Computed values

According to r²SCAN+rVV10//rev-vdW-DF2, RhF6(a) → RhF5(a) + F(a) on the Rh(111) surface with a preadsorbed zinc density of 15.9 atoms/nm² (in-plane cell area 1.01 nm²) (remark: the same calculation in rev-vdW-DF2 missed its lab check on clean surfaces' barriers; the slab's lower magnetic state isn't used; further bonds break past the saddle) has a transition-state energy relative to the gas-phase reactant of -5.99 eV. According to RPBE//rev-vdW-DF2, the reaction Mo(acac)3* → Mo(CH3C(O)CC(CH3)O)(acac)2* + H* on Mo(110) precovered with 24.0 B per nm² (1.75 nm² cell, acac: acetylacetonate) (remark: the search may have missed a lower arrangement of the layer) has a transition-state energy relative to the gas-phase reactant of 1.43 eV. According to rev-vdW-DF2, the reaction HCOOH* → HCO* + OH* on Ru(0001) precovered with 1.3 dmbd per nm² (1.59 nm² cell, dmbd: 2,3-dimethylbutadiene) (remark: this method missed its lab check on clean surfaces' barriers; any barrier to entering the layer is left out) has a transition-state energy relative to the gas-phase reactant of -0.62 eV. At the optB88-vdW//rev-vdW-DF2 level, SiH3CH3* dissociation to SiH2CH3* + H* on the (111) face of Si-terminated NiSi2 carrying 7.8 CO per nm² (in-plane cell area 1.15 nm²) (remark: the same calculation in rev-vdW-DF2 missed its lab check on clean surfaces' barriers; the layer has a lower arrangement that the search missed; the surface itself rearranges; the layer is metastable) shows a transition-state energy relative to the gas-phase reactant of 0.03 eV. At the r²SCAN+rVV10//rev-vdW-DF2 level, SiCl3OCH3(ads) → SiCl2OCH3(ads) + Cl(ads) on clean Si-terminated ZrSi2(021), axes c < a < b (remark: the same calculation in rev-vdW-DF2 missed its lab check; the saddle is mainly another motion than the bond's breaking) shows a transition-state energy relative to the gas-phase reactant of -0.22 eV. At the rev-vdW-DF2 level, CH3CH(CH3)OH(ad) → CH3CH(CH3)O(ad) + H(ad) on Cp/Ir(111) (Cp precoverage 1.9 × 10¹⁴ cm⁻²) (in-plane cell area 1.61 nm²) (remark: this method missed its lab check on clean surfaces' barriers; the layer has a lower arrangement that the search missed; any barrier to entering the layer is left out) shows a transition-state energy relative to the gas-phase reactant of -0.09 eV. According to RPBE//rev-vdW-DF2, the reaction SiHCl3* → SiHCl2* + Cl* on Si-terminated TaSi2(10-12) precovered with 7.9 CH3O per nm² (1.53 nm² cell) (remark: the layer has a lower arrangement that the search missed; the surface itself rearranges; counts from the reactant's rearranged layer; the top may be too high, as its layer is in a higher form than the reactant's; the search may have missed a lower arrangement of the layer; may include a further rebuilding of the surface; the barrier may be too low, as DFT didn't follow the whole path; the top lies below the separated reactants or products) has a transition-state energy relative to the gas-phase reactant of 1.44 eV. According to RPBE//rev-vdW-DF2, the reaction SiHCl3* → SiCl3* + H* on Co/Si-terminated CoSi(100) precovered with 2.6 acac per nm² (1.56 nm² cell, acac: acetylacetonate) (remark: a lower path may have been missed; DFT didn't follow the whole path) has a transition-state energy relative to the gas-phase reactant of 1.60 eV. According to r²SCAN+rVV10//rev-vdW-DF2, RuF5* → RuF4* + F* on CsCl-type RuSi(110), Ru/Si termination, 16.5 Ru per nm² precoverage (in-plane cell area 0.97 nm²) (remark: the same calculation in rev-vdW-DF2 missed its lab check on clean surfaces' barriers) has a transition-state energy relative to the gas-phase reactant of -5.45 eV. At the rev-vdW-DF2 level, Al(CH3)2Cl* dissociation to Al(CH3)2* + Cl* on the (100) face of Al-terminated RuAl carrying 6.5 CH3 per nm² (in-plane cell area 1.07 nm²) (remark: this method missed its lab check on clean surfaces' barriers; the saddle has no imaginary mode on a rigid slab; the layer rearranges into a higher form than its reference, and a lower one may exist) shows a transition-state energy relative to the gas-phase reactant of 0.57 eV. According to rev-vdW-DF2, SiH3N(CH3)2* dissociation to SiH2N(CH3)2* + H* on the (111) face of Si-terminated CoSi2 carrying 1.8 PF3 per nm² (in-plane cell area 1.12 nm²) (remark: this method missed its lab check on clean surfaces' barriers; any barrier to entering the layer is left out) has a transition-state energy relative to the gas-phase reactant of -0.42 eV. According to RPBE//rev-vdW-DF2, the reaction HF* → F* + H* on Si-terminated MnP-type RhSi(011) (axes b < a < c) precovered with 10.1 F per nm² (1.58 nm² cell) (remark: the layer has a lower arrangement that the search missed; the surface itself rearranges; counts from the reactant's rearranged layer; the top may be too high, as its layer is in a higher form than the reactant's; may include a further rebuilding of the surface; any barrier to entering the layer is left out) has a transition-state energy relative to the gas-phase reactant of 0.52 eV. At the rev-vdW-DF2 level, the reaction MoO2Br2* → MoOBr2* + O* on Si-terminated tetragonal MoSi2(112) precovered with 16.9 Si per nm² (1.24 nm² cell) (remark: this method missed its lab check on clean surfaces' barriers; the layer has a lower arrangement that the search missed; the barrier may be too high, as the path starts above the reactants' lowest state; the surface itself rearranges; counts from the reactant's rearranged layer; the top may be too high, as its layer is in a higher form than the reactant's) shows a transition-state energy relative to the gas-phase reactant of -2.00 eV and a transition-state destabilization relative to the clean surface, both energies referenced to the gas (positive = less stable) of 0.76 eV.